DFT results

* orthorhombic TiHfGaAl in Pmmm, No. 47: GGA-PBEsol transverse elastic wave velocity in the polycrystal 2.924 km s⁻¹, Debye characteristic temperature from elastic data 378.7 K
* rhombohedral Ba$_{2}$AuAs in R$\bar{3}$m, No. 166: BEEF-vdW transverse elastic wave velocity in the polycrystal 1.493 km s⁻¹, Debye characteristic temperature from elastic data 144.5 K
* monoclinic SrCa$_{2}$Zn$_{2}$P$_{4}$ in C2/m, No. 12: MACE-MPA-0 (machine-learned potential) transverse elastic wave velocity in the polycrystal 3.136 km s⁻¹, Debye characteristic temperature from elastic data 371.9 K
* orthorhombic Co$_{2}$SnPb$_{3}$ in Fmm2, No. 42: LDA transverse elastic wave velocity in the polycrystal 1.883 km s⁻¹, Debye characteristic temperature from elastic data 235.7 K
* monoclinic Ba$_{3}$Pt$_{3}$AlZn$_{2}$In$_{3}$ in Cm, No. 8: GGA-PBEsol transverse elastic wave velocity in the polycrystal 1.623 km s⁻¹, Debye characteristic temperature from elastic data 183.4 K
* cubic Pt$_{4}$Al$_{3}$Sn$_{5}$ in P$\bar{4}$3m, No. 215: PET-OMAD-S (machine-learned potential) transverse elastic wave velocity in the polycrystal 1.604 km s⁻¹, Debye characteristic temperature from elastic data 198.6 K
* tetragonal Zr$_{4}$TiNb$_{3}$Ge$_{4}$ in I$\bar{4}$2m, No. 121: GGA-PBEsol transverse elastic wave velocity in the polycrystal 2.864 km s⁻¹, Debye characteristic temperature from elastic data 364.1 K
* Al4P2AsSb in P3m1: GGA-PBEsol transverse elastic wave velocity in the polycrystal 3.350 km s⁻¹, Debye characteristic temperature from elastic data 390.6 K
* monoclinic CdHgZn$_{2}$Te$_{3}$Se in Cm, No. 8: GGA-PBEsol transverse elastic wave velocity in the polycrystal 1.678 km s⁻¹, Debye characteristic temperature from elastic data 181.2 K
* monoclinic Li$_{2}$BiSbS$_{4}$ in P2/m, No. 10: GGA-PBEsol transverse elastic wave velocity in the polycrystal 2.435 km s⁻¹, Debye characteristic temperature from elastic data 295.2 K
* monoclinic CdZn$_{2}$Se$_{2}$S in Cc, No. 9: PET-MAD-S 1.6 (machine-learned potential) transverse elastic wave velocity in the polycrystal 2.207 km s⁻¹, Debye characteristic temperature from elastic data 257.0 K
* TaGeAs in P3212: HSE12s transverse elastic wave velocity in the polycrystal 2.788 km s⁻¹, Debye characteristic temperature from elastic data 365.4 K
* monoclinic MgBiS$_{2}$I in C2/m, No. 12: GGA-PBEsol transverse elastic wave velocity in the polycrystal 2.098 km s⁻¹, Debye characteristic temperature from elastic data 237.5 K
* NbVCo10 in C2/m: MACE-MPA-0 (machine-learned potential) transverse elastic wave velocity in the polycrystal 3.385 km s⁻¹, Debye characteristic temperature from elastic data 497.8 K
* orthorhombic PbGe$_{5}$SiC in Pmm2, No. 25: PET-OMAD-S (machine-learned potential) transverse elastic wave velocity in the polycrystal 2.482 km s⁻¹, Debye characteristic temperature from elastic data 299.0 K
* orthorhombic Al$_{4}$P$_{3}$As in Pmm2, No. 25: HSE transverse elastic wave velocity in the polycrystal 4.279 km s⁻¹, Debye characteristic temperature from elastic data 512.9 K
* rhombohedral InAl$_{3}$P$_{2}$Sb$_{2}$ in R3m, No. 160: GGA-PBEsol transverse elastic wave velocity in the polycrystal 2.828 km s⁻¹, Debye characteristic temperature from elastic data 316.9 K
* cubic Ti$_{4}$IrRh$_{3}$Sb$_{4}$ in P$\bar{4}$3m, No. 215: PET-OMAD-S (machine-learned potential) transverse elastic wave velocity in the polycrystal 2.376 km s⁻¹, Debye characteristic temperature from elastic data 299.0 K
* tetragonal Fe$_{3}$InAl$_{2}$ in P4/mmm, No. 123: GGA-PBEsol transverse elastic wave velocity in the polycrystal 3.142 km s⁻¹, Debye characteristic temperature from elastic data 441.5 K
* monoclinic Ti$_{10}$PbSi in C2/m, No. 12: PET-OMAD-S (machine-learned potential) transverse elastic wave velocity in the polycrystal 2.383 km s⁻¹, Debye characteristic temperature from elastic data 313.0 K
* HfTi2Fe2OsAl6 in Cm: MACE-MPA-0 (machine-learned potential) transverse elastic wave velocity in the polycrystal 2.490 km s⁻¹, Debye characteristic temperature from elastic data 342.9 K
* orthorhombic Ta$_{5}$NbN$_{10}$ in Amm2, No. 38: PET-OMat-S (machine-learned potential) transverse elastic wave velocity in the polycrystal 3.282 km s⁻¹, Debye characteristic temperature from elastic data 464.4 K
* orthorhombic Cd$_{3}$Zn$_{2}$STe$_{4}$ in Imm2, No. 44: GGA-PBEsol transverse elastic wave velocity in the polycrystal 1.774 km s⁻¹, Debye characteristic temperature from elastic data 191.6 K
* monoclinic TiNi$_{2}$Pt$_{2}$ in C2/m, No. 12: SevenNet-l3i5 (machine-learned potential) transverse elastic wave velocity in the polycrystal 2.027 km s⁻¹, Debye characteristic temperature from elastic data 284.5 K
* monoclinic LuInF$_{4}$ in C2/c, No. 15: GGA-PBEsol transverse elastic wave velocity in the polycrystal 1.678 km s⁻¹, Debye characteristic temperature from elastic data 209.5 K
* tetragonal BaEu$_{3}$Zn$_{2}$ in P4mm, No. 99: HSE transverse elastic wave velocity in the polycrystal 1.596 km s⁻¹, Debye characteristic temperature from elastic data 156.4 K
* Ca3MgAs2N6 in P1: GGA-PBEsol transverse elastic wave velocity in the polycrystal 3.689 km s⁻¹, Debye characteristic temperature from elastic data 507.5 K
* trigonal CaAl$_{2}$SiGeO$_{8}$ in P3, No. 143: SevenNet-l3i5 (machine-learned potential) transverse elastic wave velocity in the polycrystal 3.646 km s⁻¹, Debye characteristic temperature from elastic data 507.1 K
* cubic Mg$_{8}$Sn$_{3}$Ge in Pm$\bar{3}$m, No. 221: PET-OMAD-S (machine-learned potential) transverse elastic wave velocity in the polycrystal 2.670 km s⁻¹, Debye characteristic temperature from elastic data 303.4 K
* tetragonal SrMgMnPt$_{2}$ in I$\bar{4}$m2, No. 119: HSE (remark: not the ground state) transverse elastic wave velocity in the polycrystal 1.899 km s⁻¹, Debye characteristic temperature from elastic data 228.0 K
* tetragonal V$_{2}$MnFeRu$_{4}$ in I4/mmm, No. 139: GGA-PBEsol transverse elastic wave velocity in the polycrystal 3.235 km s⁻¹, Debye characteristic temperature from elastic data 460.4 K
* TiCo4Ag3 in I4/mmm: GGA-PBEsol (remark: doubtful) transverse elastic wave velocity in the polycrystal 2.619 km s⁻¹, Debye characteristic temperature from elastic data 368.9 K